DFT results

GaAl₅N₅As (R3, no. 146) was studied in SG4, where its volume equals 12 Å³ per atom.
Within PBEsol, NbGeP (P4/nmm, no. 129) is found to have an elastic constant C33 of 386.1 GPa, an elastic constant C44 of 47.25 GPa, a Poisson's ratio (Hill average) of 0.283, a longitudinal speed of sound in a polycrystal of 6.359 km/s, a transverse speed of sound in a polycrystal of 3.499 km/s and an elastic Debye temperature of 464.3 K.
GaAlN2 (R-3m) (at 12 GPa) was studied in DD-RSH-CAM, where its calculated band gap equals 4.8 eV.
Cs₆Au₄BrCl (I4/mmm, no. 139) was studied in r2SCAN, where its volume equals 39 Å³ per atom.